Calculated properties

HfNb$_5$Ta$_4$ in P4/mmm, no. 123, (101) slab, 12.9-Å-thick slab | vdW-DF3-opt1 | computed bandgap energy 0.00 eV
Ca2MgRh3 in P63/mmc | hybrid DFT (HSE06) | computed bandgap energy 0.00 eV